Calculated properties

S solute at the Σ9 (111)/(-1-15)[1-10] asymmetric tilt GB in fcc Cu, Cu-site substitution, d = 0.3 Å from the GB plane, GB area per solute 1.00 nm² | r²SCAN (remark: this method missed its lab check) | ΔE_seg (bulk Cu substitutional reference, negative = exothermic segregation) -0.65 eV